DFT results

Task: estimate the r2SCAN+rVV10 result for the band of the bend of CH bonded to two C and Hf (mixed with the C-C stretch of CH bonded to two C and Hf; antisymmetric deformation of CH3 bonded to N; the highest in wavenumber of 6 such; 3 modes per cell) at the reacting site before the step O-H* + (O)2Hf(C5H5)(NMe2)* → (O)3Hf(C5H5)* + HNMe2 (earlier: HfCp(NMe2)3 binds at O-H and loses NMe2 as HNMe2, then the grafted group loses NMe2 as HNMe2 to another O-H) on amorphous SiO2 with a surface OH density of 4.1 nm⁻² (cell area 1.5 nm²) (remark: such values missed their lab check in r2SCAN+rVV10; one small patch, and a learned potential made the glass).
Answer: harmonic wavenumber (intensity-weighted mean) 1463 cm-1 and harmonic wavenumber with D in place of H 1242 cm-1